{"compound": "the aqueous conversion of [VO2(H2O)4]⁺ (distorted octahedral, singlet) to [VO(OH)2(H2O)]⁺ (tetrahedral, singlet)", "system": "balanced by liquid water", "method": "r2SCAN-D4/SMD//B3LYP-D4 with no outer waters", "remark": "not checked against measurements", "Gibbs energy change under standard-state conditions at 25 °C [kJ/mol]": 15.1}
{"compound": "vacancy-compensated Sc-doped HfO2 (monoclinic, P21/c) with 6.25% Sc on cation sites and 1.56% vacancies on O sites", "system": "epitaxially strained to the (001) plane of the polar phase at +1% biaxial strain, in its own lowest-energy orientation, single Hf30Sc2O63 SQS", "method": "LDA", "remark": "not checked against measurements", "shortest edge length of the pseudo-cubic unit cell [angstrom]": 5.027, "intermediate pseudo-cubic cell parameter [angstrom]": 5.175, "longest pseudocubic lattice parameter [angstrom]": 5.226}
{"compound": "non-crystalline In–Ga–Zn oxide with [In]:[Ga]:[Zn] = 2:1:1", "system": "In atom (bonded to 6 O; 3.45 Å from the defect) at an O vacancy holding one H (charge -1; as H on metal; the missing O was bonded to 1 In, 1 Ga and 2 Zn; nearest metals In at 1.8 Å, Zn at 2.0 Å, Zn at 2.3 Å, Ga at 2.7 Å and Ga at 3.5 Å)", "method": "r²SCAN", "remark": "such values missed their lab check, which had only other elements; a learned potential made the glass; it may ionize in a larger cell; metals trap two of the electrons, and in HSE06 such forms are almost never as stable as charge +1", "C_Q (e²qQ/h) of ¹¹⁵In [MHz]": -137, "η_Q": 0.74}
{"compound": "clean (110) facet of Mo", "system": "MoCl5 adsorbed on a full inhibitor layer of bis(dimethylamino)dimethylsilane (bound by SiMe2(NMe2)2 → SiC6H17N2* + ½ H2; 2.0 per nm²), slab cell with a surface area of 1.54 nm²", "method": "rev-vdW-DF2//r2SCAN+rVV10", "remark": "not checked against measurements; the adsorbed precursor is ionized, so this holds only at about one per cell", "adsorption energy for molecular (undissociated) adsorption, negative if favourable [eV]": -2.24}
{"compound": "Sn cluster with 3 atoms on Cu(111)", "system": "lowest-energy structure found, unreacted with the surface", "method": "RPBE", "remark": "the same calculation in r2SCAN+rVV10 missed its lab check", "energy gain per atom on clustering of isolated adatoms (positive if clustering is favourable) [eV]": 0.26, "detachment energy of one atom to an isolated adatom [eV]": 0.44, "E_b/n relative to isolated gas-phase atoms (positive = bound) [eV]": 3.09}
{"compound": "AlN (aluminum nitride)", "system": "Ta interstitial migration, path: the lowest for long-range travel within one plane, charge +2", "method": "r²SCAN", "remark": "the supercell may bias an open shell's anisotropy; not checked against measurements", "biaxial strain sensitivity of the activation energy for migration, (001) plane, tension positive [meV/%]": -32, "min. dE_m/dε over orientations (uniaxial stress ∥ [100], tensile ε > 0) [meV/%]": -78, "maximum strain derivative of the migration barrier over orientations, uniaxial stress along [100] (tensile strain positive) [meV/%]": 44}
{"compound": "OH- and NH-terminated β-Si3N4(0001) (6.0 OH/nm², 6.0 NH/nm²)", "system": "tetrakis(dimethylamido)hafnium adsorbed on a full inhibitor layer of (dimethylamino)trimethylsilane (bound by SiMe3(NMe2) + H* → SiC3H9* + C2H7N; 2.0 per nm²), less one molecule per cell,, slab cell with a surface area of 1.50 nm²", "method": "r2SCAN+rVV10", "remark": "the slab has a lower form", "closest N···H contact, N of the molecule to H of the surface [angstrom]": 1.61, "closest Hf···O contact, Hf of the molecule to O of the surface [angstrom]": 2.31, "elevation of the precursor's Hf above the highest non-hydrogen atom of the undisturbed layer [angstrom]": 0.0, "adsorbate net charge from Bader analysis [e]": 0.10}
{"compound": "CuCl2(001)", "system": "reaction Cu(OCH3)* + Cl* → Cu vacancy + CuCl(OCH3)(g) at a top Cu atom (originally bonded to 4 Cl), A = 1.67 nm² per surface cell", "method": "HSE06-D3(BJ)//r2SCAN+rVV10", "remark": "not checked against measurements; a lower magnetic state may exist; its electronic state is in doubt", "E_des of the etch product [eV]": 3.97}
{"compound": "gas-phase dissociative ionization e⁻ + Ru(CNMe) → Ru⁺ + CNMe + 2 e⁻", "system": "CNMe: methyl isocyanide", "method": "r2SCAN-D4//ωB97X-D3(BJ)", "remark": "not checked against measurements; an atom's spin-orbit lowering may be too small", "minimum energy thermochemically required for the reaction at 0 K [eV]": 9.70}
{"compound": "alpha-beryllium oxide", "system": "O vacancy (V_O), charge 0, atom: O with 4 Be at 1.64 to 1.66 Å, 2.7 Å from the defect", "method": "PBEsol ΔSCF on r2SCAN geometries", "remark": "such values missed their lab check", "O 1s BE shift vs. pristine crystal [eV]": -0.07}
{"compound": "rutile MgF2", "space_group": "P42/mnm", "system": "Zr on Mg's site", "method": "HSE06", "distance between Zr and its nearest neighbor F in the +2 charge state [angstrom]": 2.00, "distance of the Zr atom from the lattice site, charge +2 [angstrom]": 0.01, "distance between Zr and its nearest neighbor F in the +1 charge state [angstrom]": 2.05, "distance of the Zr atom from the lattice site, charge +1 [angstrom]": 0.01, "distance between Zr and its nearest neighbor F in the 0 charge state [angstrom]": 2.15, "distance of the Zr atom from the lattice site, charge 0 [angstrom]": 0.00}
{"compound": "methylated amorphous SiO2 (a model of SiOCH), with 2.8 Si-CH3 and 1.4 OH per nm²", "system": "reaction O-H* + PH2(tBu) → O-PH(tBu)* + H2 (PH2(tBu) = (tert-butyl)phosphine), 1.45 nm² cell", "method": "r2SCAN+rVV10", "remark": "one patch of a glass that a learned potential made; the slab may have a lower form", "final-state (FS) bond length of the new P–O bond [angstrom]": 1.67}
{"compound": "interstitial O in a stack of monoclinic HfO2(001) between Ti3AlC(001) electrodes", "system": "2.1 Å from the electrode's outer plane at interface 2, 7.5×10¹³ per cm²", "method": "HSE06", "remark": "one site in one model; includes a wider rearrangement of the stack; run without spin; not checked against measurements", "defect formation energy at the electrode Fermi level, referenced to O2 molecules [eV]": -5.31}
{"compound": "gaseous PFCl", "system": "name: chlorofluorophosphorus", "method": "CCSD(T)//ωB97X-D3(BJ)", "remark": "not checked against measurements", "vertical IP [eV]": 8.89, "adiabatic IE [eV]": 8.68, "EA (vertical) [eV]": 0.96, "adiabatic electron affinity (EA_a) [eV]": 1.22, "first VDE of the corresponding monoanion [eV]": 1.44}
{"compound": "dissociative ionization of gaseous In(CF3)3 to In(CF3)2⁺ + CF3 + 2e⁻ by electron impact", "method": "PBE0-D3(BJ)//ωB97X-D3(BJ)", "remark": "not checked against measurements", "minimum energy thermochemically required for the reaction at 0 K [eV]": 9.81}
{"compound": "reaction CH3C(O)CC(CH3)O* → CH3CCC(CH3)O* + O* on Ru/Si-terminated CsCl-type RuSi(110)", "method": "harmonic transition-state theory on optB88-vdW//rev-vdW-DF2", "remark": "the same calculation in rev-vdW-DF2 missed its lab check on barriers", "log10 of the forward rate coefficient in s⁻¹ at 200 °C": 0.5, "log10 of the forward rate coefficient in s⁻¹ at 300 °C": 2.5, "log10 of the forward rate coefficient in s⁻¹ at 400 °C": 4.0, "log10 of the reverse rate coefficient in s⁻¹ per surface site at 300 °C, for unit coverages of the reacting species": 2.7}